Q: What does DFT-r2SCAN give for orthorhombic Ta3O8 [Pmma, #51]?
A: The shear modulus of elasticity is 79 GPa and the E-modulus is 209 GPa.

Q: What does DFT-r2SCAN give for chalcopyrite AgAlS2 [I-42d, #122]?
A: The magnetic moment is 0.00 μB/atom.